Simulation summary

[PBEsol] Hg2STe (I-42d), neutral F interstitial, 32-atom supercell: maximum host-atom displacement = 0.851 Å
[PET-OMAD-S (machine-learned potential)] Cu4Si2SeS5 (Cm): transverse sound velocity v_t of the polycrystalline aggregate = 2.843 km/s, Debye temperature (elastic) = 364.6 K
[PET-OMat-S (machine-learned potential)] CoCuSn2 intermetallic (P-6m2), (11-20) facet, 4.0 Å thick: surface energy σ = 0.97 J/m2
[HSE06] Ta8Co (I4/mmm), (110) surface, 6.8 Å film: WF = 5.01 eV
[PBEsol] Cd3Hg2S5 (cadmium mercury sulfide) (Imm2), (010) facet, 10.3 Å thick: E_vac − E_VBM = 5.85 eV
[LDA] Ga4Al2P3Sb3 (Pm), neutral P vacancy defect (site 1 of 3), vs. pure elements, 24 atoms/cell (remark: doubtful: it includes the strain energy of another functional's geometry): formation enthalpy = 3.16 eV
[PBEsol+SOC] Cr2Mn intermetallic, (0001) film, thickness ≈ 12 Å, indexed as {111} in the underlying cubic cell, Mo substituted for the outermost Cr: D(E) averaged from about 0.2 eV below to about 0.2 eV above E_F = 1.198 states/eV per atom, highest spin moment of any atom = 0.955 μB, largest absolute orbital contribution to an atom's magnetic moment = 0.010 μB
[BEEF-vdW] Hf3ZrN4 (hafnium zirconium nitride) (P-6m2): D(E) averaged from about 0.4 eV below to about 0.4 eV above E_F = 0.251 states/eV per atom
[PBEsol] MgScCu2 intermetallic (P63/mmc): lowest optical-branch frequency at the BZ center (negative for an imaginary mode) = 99.09 cm⁻¹
[AM05] InAl9Sb10 (indium aluminum antimonide) (P1), neutral Sb vacancy defect (site 3 of 10), vs. pure elements, 40 atoms/cell (remark: doubtful: it includes the strain energy of another functional's geometry): formation enthalpy = 3.13 eV
[rev-vdW-DF2] (100)-oriented Cd2SnGeAs4 surface (I-4), 15.1 Å thick: E_vac − E_VBM = 4.66 eV
[HSE06+D3(BJ)] Sn2Ge2S3Se5 (P3m1), neutral S-on-Sn antisite (next to 3 S and 3 Se), 36-atom cell, from the pure elements (remark: doubtful: it includes the strain energy of another functional's geometry): formation enthalpy = 2.79 eV
[HSE12+SOC] Hf2Zn2Ga intermetallic (Cmmm), (110) facet, 4.0 Å thick (remark: doubtful: it includes the strain energy of another functional's geometry): surface energy σ = 1.77 J/m2
[HSE06] Ba2AuP (barium gold phosphide) (Fm-3m), (110) facet, 13.8 Å thick: avg. NN distance r_NN = 3.330 Å, extent of the slab's atomic coordinates along the surface normal = 11.36 Å, shortest interatomic distance = 3.247 Å
[HSE06] NbWO4 (niobium tungsten oxide) (I41md): D(E) averaged from about 0.4 eV below to about 0.4 eV above E_F = 0.264 states/eV per atom
[PBEsol] Hf2RhAu3 intermetallic (P4mm), (110) facet, 4.9 Å thick (remark: doubtful): D(E) averaged from about 0.2 eV below to about 0.2 eV above E_F = 0.664 states/eV per atom
[HSE06] IrPtNi2Al4 intermetallic (I4mm), (100) facet, 6.1 Å thick: D(E) averaged from about 0.2 eV below to about 0.2 eV above E_F = 0.380 states/eV per atom
[PBEsol] (100)-oriented SrCaMgAsSb surface (Cmc21), 6.7 Å thick: CBM depth below vacuum = 3.48 eV
[optB88-vdW] Ag2La4HgSn intermetallic (Pmmm): D(E) averaged from about 0.4 eV below to about 0.4 eV above E_F = 1.008 states/eV per atom
[r²SCAN] Pd2In (Pnma), (001) surface, 4.1 Å film: avg. NN distance r_NN = 2.693 Å, extent of the slab's atomic coordinates along the surface normal = 2.669 Å, shortest interatomic distance = 2.621 Å
[r²SCAN] Ba2HfOS3 (Immm), Br substituting for S (next to 1 Hf), substitution level 1/15: computed largest eigenvalue gap in the neighborhood of the Fermi level = 2.175 eV, computed gap between the highest occupied and lowest unoccupied levels = 0.000 eV
[LDA] Mg6In2N (magnesium indium nitride) (Fm-3m), (111) facet, 15.3 Å thick (remark: doubtful: it includes the strain energy of another functional's geometry): surface energy σ = 0.69 J/m2
[r²SCAN] Zr3CoBi intermetallic (P21/m), (001) facet, 13.9 Å thick: surface energy σ = 1.23 J/m2
[PBEsol] CaGaAlS4 (calcium gallium aluminum sulfide) (C2/c), Sn substituting for Ga, substitution level 1/6: net spin magnetisation per cell = 0.991 μB, highest spin moment of any atom = 0.172 μB
[HISS] CoAuCu4Sn6 intermetallic (P-3m1), (10-10) facet, 3.5 Å thick (remark: doubtful): highest spin moment of any atom = 1.965 μB
[r²SCAN] (100)-oriented CdZn4S4Se surface (I-4m2), 5.8 Å thick: surface energy σ = 0.53 J/m2
[r²SCAN] Sr2HfZrO6 (strontium hafnium zirconium oxide) (I4/m): enthalpy of formation = -3.69 eV per atom
[HSE06] Cs2AgCuO4 (cesium silver copper oxide) (Amm2), (010) facet, 7.8 Å thick: avg. NN distance r_NN = 2.097 Å, extent of the slab's atomic coordinates along the surface normal = 5.231 Å, shortest interatomic distance = 1.820 Å
[r²SCAN+D3(BJ)-ATM] MgScZrIr (F-43m), (110) surface, 14.1 Å film (remark: doubtful: the cells may differ in a second way, such as a distortion that only some of them made, so their differences needn't come from the stated change): WF = 3.10 eV
[LDA] Ga3Al2P4Sb (Imm2): m_e* = 0.15 m0
[HSE12] Ba2CuZn intermetallic (Amm2), (110) facet, 9.8 Å thick (remark: doubtful: it includes the strain energy of another functional's geometry): surface energy σ = 0.42 J/m2
[PBEsol] Ca2Rh4InGa3 intermetallic (C222), La substituting for Ca, substitution level 1/6: ΔE_sub = -0.72 eV